First-principles data

formula & system & functional & remark & initial-state O 1s core-level binding energy shift relative to the O average in the defect-free film [eV] & defect-induced initial-state shift in the O 1s binding energy of the same atom [eV] \\
\hline
low-density non-crystalline InGaZnO$_{4}$ (mass density 5.53 g/cm³) & O atom (bonded to 2 In and 1 Zn; 2.98 Å from the defect) at interstitial H (charge -1; as H on metal; nearest metals In at 1.9 Å, In at 2.3 Å, Ga at 3.2 Å, In at 3.2 Å and In at 3.3 Å) & r²SCAN & not checked against measurements; a learned potential made the glass; usually not the lowest form at this charge; without the cell's charged background, about 0.2 eV higher per unit of positive charge; with the core hole its sign may differ & -0.91 & -0.33 \\